DFT results

[DFT-r2SCAN] body-centered cubic elemental lithium, neutral carbon at an interstitial site (Cᵢ), vs. pure elements, 54 atoms/cell (remark: doubtful: it includes the strain energy of another functional's geometry): formation energy E_f = 1.6 eV
[PET-OMAD-S (machine-learned potential)] orthorhombic titanium(II) selenide (TiSe) (space group Pnma, #62), neutral titanium-on-selenium antisite (Ti_Se), 32-atom supercell, Se-rich conditions: formation energy E_f = 7.1 eV
[PBE+D3(BJ)] rhombohedral PbMgCSe (space group R3m, #160), neutral carbon-on-selenium antisite (C_Se), vs. pure elements, 28 atoms/cell (remark: doubtful: it includes the strain energy of another functional's geometry): formation energy E_f = 3.3 eV
[DFT-PBE] tetragonal ordered Mg₀.₅Zn₀.₅O (space group P4̄m2, #115), neutral zinc vacancy (V_Zn), vs. pure elements, 32 atoms/cell (remark: doubtful: it includes the strain energy of another functional's geometry): formation energy E_f = 6.1 eV
[PBE+D3(BJ)] BaMg2Zn2Si3 (space group P-4m2), neutral Zn vacancy, 32-atom cell, from the pure elements (remark: doubtful: it includes the strain energy of another functional's geometry): formation energy E_f = 1.2 eV
[DFT-r2SCAN] Lu3ScS4 (space group Pm-3m), neutral S vacancy (next to 6 Lu), 32-atom cell, from the pure elements (remark: doubtful): formation energy E_f = 4.2 eV
[DFT-PBE] M'-yttrium orthotantalate, neutral tantalum vacancy (V_Ta), vs. pure elements, 24 atoms/cell: formation energy E_f = 17.0 eV
[PBE+D3(BJ)] orthorhombic carborundum (SiC) (space group Cmmm, #65), neutral carbon-on-silicon antisite (C_Si), 28-atom supercell, C-rich conditions: formation energy E_f = 2.0 eV
[SevenNet-0 (machine-learned potential)] cubic ordered Mg₂Sn₀.₅Si₀.₅O₄ (space group F4̄3m, #216), neutral tin-on-magnesium antisite (Sn_Mg), vs. pure elements, 28 atoms/cell: formation energy E_f = 4.9 eV
[DFT-r2SCAN] trigonal ordered Ga₀.₇₅Al₀.₂₅P₀.₅As₀.₅ (space group P3m1, #156), neutral interstitial aluminum (Alᵢ), vs. pure elements, 32 atoms/cell (remark: doubtful: it includes the strain energy of another functional's geometry): formation energy E_f = 2.8 eV
[AM05] trigonal Zn₂MgS₂Se (space group P3m1, #156), neutral interstitial magnesium (Mgᵢ), biaxial ε∥ = +1.5%, (0001) plane in the ordered lattice's basis, cell size 24 atoms, μi at pure-element values (remark: doubtful: it includes the strain energy of another functional's geometry): formation energy E_f = 1.5 eV
[DFT-PBE] cubic LuCaNa₃Se₄ (space group P4̄3m, #215), neutral sodium-on-calcium antisite (Na_Ca), vs. pure elements, 36 atoms/cell: formation energy E_f = 1.9 eV
[MS2] manganese(II) aluminate spinel (space group Fd3̄m, #227), neutral aluminum-on-manganese antisite (Al_Mn), vs. pure elements, 28 atoms/cell (remark: doubtful: it includes the strain energy of another functional's geometry): formation energy E_f = -0.1 eV
[WC] hexagonal titanium monoaluminide (TiAl) (space group P6̄m2, #187), neutral nitrogen at an interstitial site (Nᵢ), 36-atom supercell, Ti-rich conditions (remark: doubtful: it includes the strain energy of another functional's geometry): formation energy E_f = -2.5 eV
[DFT-r2SCAN] body-centered tetragonal carbon, neutral fluorine at an interstitial site (Fᵢ), vs. pure elements, 32 atoms/cell (remark: doubtful: it includes the strain energy of another functional's geometry): formation energy E_f = 8.2 eV
[DFT-PBE] antifluorite K2O (space group Fm-3m), neutral K vacancy, 48-atom cell, K-rich (remark: doubtful: it includes the strain energy of another functional's geometry): formation energy E_f = 1.4 eV